Computed values

tetragonal CdTl2Se4 (space group I-4); r2SCAN+rVV10; band centre from the valence band top (filled shells, Se 4p): -2.03 eV
orthorhombic NpBa2KS5 (space group Immm); r2SCAN+rVV10; band centre from the valence band top (filled shells, Np 5f): -1.38 eV; electrons per atom (filled shells, S 3p): 4.9; band centre from the valence band top (filled shells, S 3p): -2.04 eV
orthorhombic Gd2BaTe4 (space group Pnma); r2SCAN+rVV10; band centre from the valence band top (filled shells, Te 5s): -10.27 eV; electrons per atom (filled shells, Te 5p): 4.8; band centre from the valence band top (filled shells, Te 5p): -1.87 eV
monoclinic C8H12Br2Se (space group C2/c); r2SCAN+rVV10; band centre from the valence band top (filled shells, Br 4p): -2.53 eV
La2CrVS6 (space group P21/c); r²SCAN; band centre from the valence band top (filled shells, V 3d): -2.03 eV; electrons per atom (filled shells, S 3p): 4.7; band centre from the valence band top (filled shells, S 3p): -2.84 eV
monoclinic BiCs3Cl6 (space group C2/c); r2SCAN+rVV10; band centre from the valence band top (filled shells, Cl 3p): -1.53 eV
rhombohedral CeLi2RbI6 (space group R3); r2SCAN+U; band centre from the valence band top (filled shells, I 5p): -1.41 eV
orthorhombic K3SbS4 (space group Cmc2_1); r2SCAN+rVV10; band centre from the valence band top (filled shells, S 3p): -1.21 eV